Simulation summary

a-InGaZnO₄, O atom (bonded to 1 In, 1 Ga and 2 Zn; 2.94 Å from the defect) at an O vacancy holding one H (charge +1; as H on metal; the missing O was bonded to 1 Ga and 2 Zn; nearest metals Zn at 1.8 Å, Zn at 2.6 Å, Ga at 3.5 Å, Zn at 3.6 Å and Zn at 3.6 Å)
functional: DFT (r2SCAN)
remark: not checked against measurements; a learned potential made the glass; includes a lasting rearrangement of the glass; without the cell's charged background, about 0.2 eV higher per unit of positive charge; with the core hole its sign may differ
O 1s BE shift (initial state only) vs. mean O BE of the defect-free film: 0.66 eV
initial-state O 1s core-level shift (CLS) from the same atom's binding energy in the pristine structure: 0.12 eV